formula, space group, system, method, remark, A_iso(³³S) [MHz], uniaxial hyperfine constant (A∥ − a)/2 of sulfur-33 [MHz]
monoclinic hafnium oxide, P2₁/c, "S–W defect pair (SO–WHf), charge 0, spin 1, on the O site with 3 Hf at a mean 2.08 Å, about C1 symmetry, nucleus: S with 1 W at 2.28 Å and 2 Hf at 2.39 to 2.53 Å, part of the defect, 2.28 Å from the atom with the most spin", DFT-HSE06, the isotropic part lacks core polarization, -5.50, -1.45